Calculated properties

We ran DFT (PBE) on a (0 0 1)-oriented cubic MnSe surface (space group Fm-3m) (10.5 Å slab) (remark: not the ground state) and found that its electronic DOS in a window of about ±0.2 eV centered on the Fermi energy is 0.485 states/eV per atom, its spin polarization near the Fermi level is -2.18 % and its largest atomic spin magnetic moment is 4.482 μ_B.
We ran PET-OMat-S (machine-learned potential) on orthorhombic CoRu2Si6 (space group Immm) and found that its volume per atom is 14 Å3/atom.
We ran PBE0@PBE on a (0 1 0)-oriented monoclinic LaYO3 surface (space group P21/m) (7.6 Å slab) and found that its electron affinity (EA) is 0.8 eV.
We ran PET-MAD-S 1.6 (machine-learned potential) on SnGe2STe2 (space group Cm) and found that its volume per atom is 28 Å3/atom.
In the lab, bulk MoGe2 (phase not stated) shows a band gap of 0 eV (metallic, no gap). When a (1 1 0)-oriented C11b MoGe2 surface (11.8 Å slab) is calculated with DFT (PBE), the calculated E_g is 0.0 eV.
We ran DFT (PBEsol) on a (1 1 0)-oriented tetragonal NbP surface (space group I41md) (8.2 Å slab) and found that its surface energy is 2.5 J/m^2.
When Ga_Al (14-fold site) in orthorhombic PtNi2Al3 (space group Cmmm) (8.33% Ga substitution) is calculated with DFT (PBEsol), the unit-cell parameter a is 4.126 angstrom, the b is 12.33 angstrom, the lattice parameter c is 2.989 angstrom, the mean dopant–neighbour distance over the 14 closest atoms is 2.717 angstrom and the relative variation of the volume per atom is 0.074 %.
We ran DFT (PBEsol) on neutral V_Sc (site 2 of 2) in monoclinic YGaSc4N6 (space group P2/m) (24 atoms per supercell) and found that its largest atomic spin magnetic moment is 0.067 μ_B.
We ran MACE-MPA-0 (machine-learned potential) on monoclinic ordered GeS0.75Se1.25 (space group C2) and found that its volume per atom is 27 Å3/atom.
We ran DFT (PBEsol) on Ti_Mo (site 1 of 2) in hexagonal MoN (space group P63/mmc) (1-in-16 doping, with -0.8% equibiaxial strain parallel to (0001)) and found that its unit-cell parameter a is 2.809 angstrom, its lattice parameter c is 11.32 angstrom, its mean dopant–neighbour distance over the 6 closest atoms is 2.110 angstrom and its relative variation of the volume per atom is -0.278 %.
We ran DFT-LDA on a (0 0 1)-oriented wolframite-type ScTaO4 surface (space group P2/c) (10.2 Å slab) and found that its calculated minimum direct band gap is 3.227 eV.
We ran vdW-DF2 on monoclinic ordered Sn0.5Ge0.5Bi2Te4 (space group Cm) (remark: doubtful: the gap is so narrow that the bands may be inverted) and found that its directionally averaged hole effective mass (harmonic mean) is 0.256 m₀.
When a (1 1 0)-oriented D03 Fe3Si surface (5.9 Å slab) is calculated with DFT-LDA, the electron work function is 5.1 eV.
We ran DFT (PBEsol) on a (1 0 0)-oriented tetragonal In2AlNSb2 surface (space group I-4m2) (8.2 Å slab) and found that its surface energy is 0.4 J/m^2.
When orthorhombic Ta3WMo2 (space group Amm2) is calculated with r2SCAN meta-GGA, the volume per atom is 17 Å3/atom.
We ran DFT (PBE) on cubic ordered VCoSn0.25Si0.75 (space group P-43m) and found that its effective mass of electrons is 0.44 m₀.